DFT results

- PdIrVS4 in Imma: DFT (r2SCAN) NN Pd–S separation 2.32 Å, NN Ir–S separation 2.38 Å, NN V–S separation 2.41 Å
- C12H6MnN2O4 in C2/c: r2SCAN+rVV10 Vzz at the Mn nucleus 1.74 ×10²¹ V/m², EFG asymmetry (Mn) 0.42, magnitude of the Mn quadrupole coupling constant 13.9 MHz, Mn NQR frequency ν_NQR (highest line) 4.04 MHz, Vzz at the N nucleus -7.85 ×10²¹ V/m², EFG asymmetry (N) 0.16
- SrPd5Bi2 in Immm: DFT (r2SCAN) reflectivity (450 nm) 47 %, reflectivity (550 nm) 54 %, reflectivity (633 nm) 58 %, reflectivity (650 nm) 58 %
- Mg4BiSbN in Cmcm: DFT (r2SCAN) Fermi-level DOS projected onto Bi 6s orbitals (per eV per Bi atom) 0.007, Fermi-level DOS projected onto Bi 6p orbitals (per eV per Bi atom) 1.22, Fermi-level DOS projected onto Sb 5s orbitals (per eV per Sb atom) 0.009, Fermi-level DOS projected onto Sb 5p orbitals (per eV per Sb atom) 1.06, Fermi-level DOS projected onto N 2p orbitals (per eV per N atom) 0.25
- NiGe in P4/nmm: DFT (r2SCAN) Bader volume averaged over Ni sites 11.8 Å³, Bader volume averaged over Ge sites 14.1 Å³
- Ca2MgIr2 in Immm: DFT (r2SCAN) wavelength at the reflectance minimum 400 nm, reflectivity at the bottom of the spectral dip 38 %
- CaRhRuO6 in P-31c: DFT (r2SCAN) mean local plus induced spin moment per Rh atom 1.08 Bohr magnetons, mean local plus induced spin moment per Ru atom 2.03 Bohr magnetons
- Hf2Ti4Al3N3 in C2/c: DFT (r2SCAN) hafnium 5d occupation number per atom 2.8, EF-referenced center of mass of the occupied Hf 5d partial DOS -2.82 eV, titanium 3d occupation number per atom 2.7, EF-referenced center of mass of the occupied Ti 3d partial DOS -2.53 eV, aluminum 3p occupation number per atom 2.4, EF-referenced center of mass of the occupied Al 3p partial DOS -3.18 eV